First-principles data

SCAN run on Hf₂ZrNb₃N₆ (P3m1, no. 156) (remark: doubtful: it includes the strain energy of another functional's geometry) finished: formation enthalpy = -1.56 eV atom⁻¹
DFT-PBE run on MgNd₅Mn₂Al₂ (Cmcm, no. 63) finished: formation enthalpy = -0.03 eV atom⁻¹
LAK run on NaTl-type LiIn (remark: doubtful: it includes the strain energy of another functional's geometry) finished: formation enthalpy = -0.32 eV atom⁻¹
DFT (LDA) run on PtPdSi₂ (Pmn2₁, no. 31) finished: formation enthalpy = -0.69 eV atom⁻¹
optB88-vdW run on Pt₁₀In₂CTe (Pmmm, no. 47) (remark: doubtful: it includes the strain energy of another functional's geometry) finished: formation enthalpy = 0.10 eV atom⁻¹
PBE+D3(BJ) run on MgHgS₁₀ (C2/m, no. 12) finished: formation enthalpy = -0.12 eV atom⁻¹
DFT-PBE run on InGaAlN₃ (I4mm, no. 107) finished: formation enthalpy = -0.15 eV atom⁻¹
SevenNet-0 (machine-learned potential) run on ZrSn₂STe₄Se, sheet (remark: doubtful: it relaxed to a cell whose proportions differ from the given one's by over 8%) finished: formation enthalpy = -0.52 eV atom⁻¹
DFT-PBE run on YAgTi2O6 (I-42m) finished: formation enthalpy = -2.67 eV atom⁻¹
DFT-r2SCAN run on RbAu₄Tl₆ (P6̄m2, no. 187) finished: formation enthalpy = -0.14 eV atom⁻¹
DFT-PBE run on SnGeSe₂ (R3̄m, no. 166) finished: formation enthalpy = -0.32 eV atom⁻¹
optB88-vdW run on Bi2RuAlO6 (P4/mmm) (remark: doubtful: it includes the strain energy of another functional's geometry) finished: formation enthalpy = -1.72 eV atom⁻¹
PBE+U run on MnHg₄O₅ (P3m1, no. 156) finished: formation enthalpy = -0.79 eV atom⁻¹
revTPSS run on Ra2SrP2O8 (R-3m) (remark: doubtful: it includes the strain energy of another functional's geometry) finished: formation enthalpy = -2.86 eV atom⁻¹
DFT (LDA) run on δ2-MoN (remark: doubtful: it includes the strain energy of another functional's geometry) finished: formation enthalpy = -0.57 eV atom⁻¹; vs measured: MoN (phase not stated): formation enthalpy -0.369 eV/atom
PET-MAD-S 1.6 (machine-learned potential) run on CdMg₄S₃Se₂ (R3m, no. 160) finished: formation enthalpy = -1.43 eV atom⁻¹